| Formula | Space group | Case | Functional | Remark | Result | measured |
|---|---|---|---|---|---|---|
| IrNi3CuAl5 | P4mm | - | GGA-PBEsol | - | volume 12.3 A^3/atom | - |
| tantalum tungsten vanadium sulfide (Ta₂WVS₈) | P6̄m2 | Bi substitutional on Ta (Bi_{Ta}), 1 in 6 | r2SCAN meta-GGA | - | electronic DOS in a window of about ±0.4 eV centered on the Fermi energy 0.299 states/eV per atom; electron spin polarization in an energy window around EF -9.89 %; maximum local spin moment 1.056 μ_B | - |
| yttrium scandium germanide (YSc₃Ge₈) | C222 | - | vdW-DF2 | doubtful: it includes the strain energy of another functional's geometry | formation energy -0.17 eV per atom | - |
| francium manganese chloride (FrMnCl₃) | P6₃/mmc | - | DD-RSH-CAM | - | computed largest energy gap near the Fermi level 7.128 eV; computed energy of the lowest unoccupied state relative to the highest occupied state 7.128 eV; maximum local spin moment 4.670 μ_B | - |
| niobium manganese selenide (Nb₃MnSe₆) | P6₃22 | I substitutional on Se (ISe), 1 in 24 | r2SCAN+rVV10 | - | electronic DOS in a window of about ±0.4 eV centered on the Fermi energy 0.335 states/eV per atom; electron spin polarization in an energy window around EF 37.25 %; total magnetic moment per cell 18.1 μ_B; maximum local spin moment 4.345 μ_B | - |
| hexagonal vanadium diboride | - | - | LDA+SOC | - | electronic DOS in a window of about ±0.4 eV centered on the Fermi energy 0.409 states/eV per atom | - |
| Sr4Ag | I4/m | (101) surface, 11.2 Å film | HSE12s | doubtful: it includes the strain energy of another functional's geometry | surface energy γ 0.45 J m-2 | - |
| HfSnS4 | P21/m | sheet, 1 layer | r2SCAN+D3(BJ) | - | ionization potential (IP) 6.90 eV | - |
| AgCu2Al4 | R-3m | - | EAM (force field) | - | bulk modulus B 94 GPa | - |
| intermetallic Zr₅TiNbBi | Amm2 | - | r2SCAN meta-GGA | - | Debye temperature (elastic) 237.5 K | - |
| Te₂As₂S | P1̄ | - | r2SCAN+D3(BJ)-ATM | - | formation energy -0.03 eV per atom | - |
| Ti2RuB2 | P4/mbm | neutral Ru-on-Ti antisite, 30-atom cell, from the pure elements | GGA-PBEsol | - | E_form 2.28 eV | - |
| potassium sodium cadmium antimonide (KNaCd₂Sb₂) | P3̄m1 | (112̄0) surface plane, 4.8 Å film | r2SCAN meta-GGA | - | ionization potential (IP) 3.89 eV | - |
| zirconium nickel silicide (Zr₃Ni₂Si₄) | C2/m | W substitutional on Zr (WZr) (13-fold site), 1 in 9 | HSE06 hybrid DFT | - | electronic DOS in a window of about ±0.4 eV centered on the Fermi energy 0.292 states/eV per atom | - |
| lithium tungstate(IV) | - | (100) surface plane, 9.8 Å film | HSE06 hybrid DFT | - | computed E_gap 5.29 eV | bulk Li2WO4 (R-3): optical gap = 4.1 eV (direct-transition Tauc fit, Kubelka-Munk Tauc plot) |
| calcium molybdenum oxide (CaMo₂O₆) | C2/m | - | GGA-PBEsol | - | computed E_gap 0.18 eV | - |
| ZrNb4CrC6 | P2/m | neutral C vacancy (site 1 of 4), 24-atom cell | MVS | not the ground state; doubtful: the result may owe much to the strain of another method's geometry | total magnetic moment per cell 4.068 μ_B; maximum local spin moment 2.495 μ_B | - |
| orthorhombic perovskite calcium zirconate | - | K substitutional on Zr (KZr), 1 in 8 | r2SCAN meta-GGA | - | computed largest energy gap near the Fermi level 3.063 eV; computed energy of the lowest unoccupied state relative to the highest occupied state 1.044 eV | - |
| intermetallic Mg₂PtAg₃ | P2/m | - | SCAN+rVV10 | - | electronic DOS in a window of about ±0.4 eV centered on the Fermi energy 0.285 states/eV per atom | - |
| Zr2CoGa | P21/m | (010) surface, 5.6 Å film | r2SCAN meta-GGA | - | surface energy γ 1.95 J m-2 | - |
| Cd₅STe₄ | Cm | Li substitutional on Cd (LiCd) (site 1 of 5), 1 in 15 | r2SCAN meta-GGA | - | lattice constant a 7.782 angstrom; cell parameter along the b axis 4.496 angstrom; c lattice constant 18.84 angstrom; average of the 4 shortest interatomic distances from the doping site 2.639 angstrom; change in cell volume per atom -1.825 % | - |
| Pt2SSe2Te | Cm | I substituting for S (site 1 of 2), 1 in 6 | PET-MAD-S 1.6 (machine-learned potential) | doubtful: it includes the strain energy of another functional's geometry | ΔE_sub 0.52 eV | - |
| scandium chromium sulfide (ScCrS₃) | R3̄ | Hf substitutional on Sc (HfSc), 1 in 6 | r2SCAN meta-GGA | - | total magnetic moment per cell 19 μ_B; maximum local spin moment 3.012 μ_B | - |
| KLiMnCl6 | P312 | - | r2SCAN meta-GGA | doubtful | electron band mass 7.13 m_0 | - |